Crystal & Space group & Method & Remark & Result & observed \\
\hline
TiTl2Cl5F & I4mm, #107 & HSE06 hybrid DFT & - & computed least direct gap 3.03 eV; computed band gap with spin-orbit coupling 2.76 eV; computed least direct gap with spin-orbit coupling 3.03 eV & - \\
WPuRbO6 & Imma, #74 & HSE06 hybrid DFT & - & computed least direct gap 2.37 eV & - \\
Cr2AgK3O8 & P-3m1, #164 & HSE06 hybrid DFT & - & computed least direct gap 3.71 eV; computed band gap with spin-orbit coupling 3.60 eV & - \\
FeLa4Sb2S10 & Pbcm, #57 & r2SCAN meta-GGA & - & computed least direct gap 0.39 eV; computed band gap with spin-orbit coupling 0.39 eV & FeLa4Sb2S10 (phase not stated): optical gap = 1.0 eV \\
MnLuF7 & P21/m, #11 & r2SCAN+U & - & computed least direct gap 3.10 eV & - \\
double perovskite ReBa2LiO6 & - & GW (G0W0@r2SCAN) & - & computed least direct gap 3.73 eV; quasiparticle weight at valence top 0.73; quasiparticle weight at conduction bottom 0.79; computed band gap with spin-orbit coupling 3.64 eV; computed least direct gap with spin-orbit coupling 3.70 eV & - \\
Ba2CaCuMn2F14 & C2/c & r2SCAN+U & - & computed least direct gap 1.71 eV & - \\
Dy3Si2O6Cl5 & C2/m, #12 & HSE06 hybrid DFT & 4f levels left out & computed least direct gap 6.27 eV & - \\
CuFeLi3H6 & R-3m, #166 & HSE06 hybrid DFT & - & computed least direct gap 3.53 eV; computed band gap with spin-orbit coupling 3.28 eV & - \\
InTlGe2Br8 & P-1, #2 & r2SCAN+rVV10 & - & computed least direct gap 2.44 eV; computed band gap with spin-orbit coupling 2.33 eV & - \\
AuFr2As & Cmcm, #63 & HSE06 hybrid DFT & - & computed least direct gap 1.29 eV; computed band gap with spin-orbit coupling 1.25 eV; computed least direct gap with spin-orbit coupling 1.28 eV & - \\
Mn2Mg3Si4O14 & C2/c, #15 & HSE06 hybrid DFT & - & computed least direct gap 3.99 eV & - \\
TlMoBr5 & P-1 & r2SCAN+U+rVV10 & - & computed least direct gap 0.46 eV; computed band gap with spin-orbit coupling 0.34 eV & - \\
IrTl3F6 & Immm, #71 & HSE06 hybrid DFT & - & computed least direct gap 3.35 eV; computed band gap with spin-orbit coupling 2.75 eV; computed least direct gap with spin-orbit coupling 2.77 eV & - \\
Ba3NBr3 & C2/m & HSE06 hybrid DFT & - & computed least direct gap 2.64 eV; computed band gap with spin-orbit coupling 2.51 eV & - \\
Zn3ScGaO6 & R3m & HSE06 hybrid DFT & - & computed least direct gap 3.41 eV; computed band gap with spin-orbit coupling 3.39 eV & - \\
OsTb4Cl4 & C2/c, #15 & HSE06 hybrid DFT & 4f levels left out & computed least direct gap 1.22 eV; computed band gap with spin-orbit coupling 1.06 eV; computed least direct gap with spin-orbit coupling 1.12 eV & - \\
C8H24N6NiO4 & P-1, #2 & HSE06 hybrid DFT & - & computed least direct gap 3.70 eV & - \\
NpCaLi2Br8 & P-1, #2 & r2SCAN+U & - & computed least direct gap 1.93 eV; computed band gap with spin-orbit coupling 1.89 eV & - \\
C9H10N4O3 & P-1, #2 & HSE06 hybrid DFT & - & computed least direct gap 3.98 eV; computed band gap with spin-orbit coupling 3.90 eV & - \\
Cs2Rb2PuO6 & C2/m & HSE06 hybrid DFT & - & computed least direct gap 2.59 eV; computed band gap with spin-orbit coupling 2.17 eV; computed least direct gap with spin-orbit coupling 2.18 eV & - \\
C15H14BrN3O4 & P21, #4 & HSE06 hybrid DFT & - & computed least direct gap 3.36 eV; computed band gap with spin-orbit coupling 3.23 eV; computed least direct gap with spin-orbit coupling 3.24 eV & - \\
ScBaLiBr6 & P-31c, #163 & HSE06 hybrid DFT & - & computed least direct gap 4.75 eV; computed band gap with spin-orbit coupling 4.58 eV; computed least direct gap with spin-orbit coupling 4.58 eV & - \\
PdBa2PoO6 & Fm-3m, #225 & HSE06 hybrid DFT & - & computed least direct gap 0.77 eV; computed band gap with spin-orbit coupling 0.36 eV; computed least direct gap with spin-orbit coupling 0.36 eV & - \\